DFT results

r²SCAN+rVV10 gives Te(iPr)2 adsorbed on hydroxylated α-Al2O3(0001), with 15.3 bridging OH per nm² (associative (non-dissociative) adsorption at 0.73 nm⁻²) a shortest nonbonded Te···H distance between adsorbate Te and surface H of 2.80 Å.